{"compound": "Sc2GeS5", "space_group": "P-1", "method": "r2SCAN+rVV10", "net magnetic moment [μB per atom]": 0.0}
{"compound": "AlPO4", "space_group": "I4_1/amd", "method": "DFT-r2SCAN", "density [g/cm³]": 3.82, "energy above competing phases [meV/atom]": 235, "cohesive energy [eV/atom]": 5.68, "experiment": "AlPO4 (phase not stated): density = 2.56 g/cm³ (296 K)"}
{"compound": "ScFeC", "space_group": "P4_2/mmc", "system": "double counting: fixed, bands: r2scan, kelvin: 600", "method": "r2SCAN+DMFT at 600 K with a fixed double counting", "magnetic ions' share of the states at the poorer edge of the gap by DMFT, taken as 0 if there is no gap or a wide band sets it [%]": 0.00}
{"compound": "AgGa4P3Se2", "space_group": "P-4m2", "method": "r2SCAN+rVV10", "formation energy [eV per atom]": -0.5}
{"compound": "GaTaO3", "space_group": "R3m", "method": "DFT-r2SCAN", "calculated least direct gap [eV]": 1.74}
{"compound": "ThMnCoSn2(102)", "space_group": "P4/nmm", "method": "DFT-r2SCAN", "surface energy [J/m²]": 1.1}
{"compound": "Ba8Mn8O21", "space_group": "C2", "method": "DFT-r2SCAN", "density [g/cm³]": 6.11, "energy above competing phases [meV/atom]": 46, "cohesive energy [eV/atom]": 5.31}
{"compound": "InSbO3", "space_group": "P2_1/c", "method": "r2SCAN+rVV10", "formation energy [eV per atom]": -1.7}